## hexagonal In2PtY6 (P-62m), neutral In monovacancy, 27-atom cell, from the pure elements
HSE06 results
remark: doubtful: it includes the strain energy of another functional's geometry
formation energy: 2.64 eV

## tetragonal InPd2Th2 (P4/mbm)
PET-MAD-S 1.6 (machine-learned potential) results
formation energy: -0.89 eV per atom

## hexagonal TaGe2 (tantalum digermanide) (P6222)
r2SCAN results
lattice constant a: 4.967 Å
lattice constant c: 6.751 Å
measured: a = 4.958, c = 6.751 Å (CrSi2 type)

## monoclinic Pt4Ta4Si3Ge (Cm)
PBEsol results
longitudinal speed of sound in a polycrystal: 4.693 km/s
transverse speed of sound in a polycrystal: 2.412 km/s
elastic Debye temperature: 323.5 K

## trirutile-type Bi2MgO6, S replacing O (site 1 of 2), 1 in 24
r2SCAN+D3(BJ)-ATM results
computed gap between filled and empty levels: 0.091 eV

## Ta2VW3 (P4/mmm), (110) surface, 4.5 Å film
HSE12s results
density of states within about 0.2 eV of the Fermi level: 1.018 states/eV per atom

## Y3Si (Pnma), neutral Si vacancy, 32-atom cell, Y-rich
r2SCAN+rVV10 results
remark: doubtful: it includes the strain energy of another functional's geometry
formation energy: 0.81 eV

## tetragonal Ba4Rb3CsAs2Sb2 (I4mm)
PBEsol results
energy of mixing from Cs2Ba2AsSb and Rb2Ba2AsSb in the P4mm structure: 0.259 meV/atom

## TaSe2 (tantalum(IV) selenide), S replacing Se in a sheet, 1 in 24
vdW-DF-cx results
work function: 5.68 eV

## cubic SnNiSc (F-43m), (110) surface, 10.8 Å film
r2SCAN+rVV10 results
density of states within about 0.2 eV of the Fermi level: 0.642 states/eV per atom

## triclinic HgCd6MgTe8 (P1), neutral Cd monovacancy (site 2 of 6), 32-atom cell, from the pure elements
optB86b-vdW results
remark: doubtful: it includes the strain energy of another functional's geometry
formation energy: 2.37 eV

## cubic CaSrGe (F-43m), (110) surface, 5.2 Å film
HSE06 results
electron affinity: 2.42 eV

## triclinic In3AlFe6Si6 (P1)
PBE0 results
remark: doubtful: it includes the strain energy of another functional's geometry
energy of mixing from Fe3Al2Si3 and Fe3In2Si3 in the P-1 structure: 2.417 meV/atom

## Ba2Pb2Ta3NbO12 (I4mm)
PBEsol results
formation energy: -2.57 eV per atom

## ordered Zr0.5Ti0.5I2, neutral antisite Ti on the Zr sublattice in a sheet, 36-atom cell
PBEsol results
electron affinity: 3.84 eV

## tetragonal BiPb2Pd10Sb (I4/mmm)
MACE-MPA-0 (machine-learned potential) results
formation energy: -0.29 eV per atom